At the PBEsol on HSE06 geometries level, a vacancy on the silicon sublattice in 4H-SiC (4H polytype, charge -3, spin 1/2, on the quasi-cubic site of Si, about Cs symmetry, nucleus: C with 4 Si at 1.87 to 1.91 Å, 3.15 Å from the atom with the most spin) (remark: a mean over unlike nuclei or directions; rough, as it's sensitive to the k-mesh) shows an isotropic HFCC for ¹³C of -4.95 MHz and an anisotropic ¹³C HFC A_aniso (A∥ = A_iso + 2A_aniso) of 2.52 MHz.